Computed values

optB88-vdW//rev-vdW-DF2 predicts that the reaction TiCl4* → TiCl3* + Cl* on Si-terminated C54-TiSi2(111) precovered with 5.9 I per nm² (1.36 nm² cell) (remark: the same calculation in rev-vdW-DF2 missed its lab check on clean surfaces' barriers; the layer has a lower arrangement that the search missed; only an estimate, as no saddle converged; it binds differently on the clean surface) has an energy of the transition state less that on the clean surface, both relative to the gas of 0.49 eV.
HSE06 on r2SCAN geometries gives an O atom (bonded to 4 In at 2.17 to 2.24 Å) in a-InZnO (In:Zn = 5:1) (defect-free quenched configuration #3) (remark: such values missed their lab check; a learned potential made the glass) a quadrupole coupling C_Q of ¹⁷O of 1.66 MHz.